Calculated properties

We ran rev-vdW-DF2 on TiWRh2(110) surface [P4/mmm] (slab thickness = 3.9 Å) (remark: doubtful: it includes the strain energy of another functional's geometry) and found that its surface energy σ is 2.57 J/m^2.